| Compound | Space group | System | Theory | Remark | ⁵³Cr isotropic hyperfine parameter a [MHz] | Chromium-53 anisotropic hyperfine coupling T (A∥ = a_iso + 2T) [MHz] |
|---|---|---|---|---|---|---|
| beta-Si3N4 | P63/m | Cr on Si's site, charge +1, spin 1/2, about Cs symmetry, nucleus: Cr with 4 N at 1.77 to 1.79 Å, part of the defect and with the most spin | PBEsol on HSE06 geometries | transition-metal guests' couplings missed their lab check; the orbital term is left out, and may be large | 19.9 | -21.9 |